With r2SCAN, we obtain for intermetallic Pd₁₄AuIn [Amm2, no. 38] a ρλ figure of merit along the worst transport axis of 15.8 ×10⁻¹⁶ Ω m² and a spin polarization of the current of 16 %.
With r2SCAN+rVV10, we obtain for LaSn₂S₄ (lanthanum tin sulfide) [Cmcm, no. 63] a ρλ figure of merit along the worst transport axis of 57.4 ×10⁻¹⁶ Ω m².
With r2SCAN, we obtain for Pt7Ge2B2 [Cmmm] a ρλ figure of merit along the worst transport axis of 22.3 ×10⁻¹⁶ Ω m².
Calculations on intermetallic ScZr₅Ru₆ [Cmmm, no. 65] with r2SCAN yield a ρλ figure of merit along the worst transport axis of 17.9 ×10⁻¹⁶ Ω m².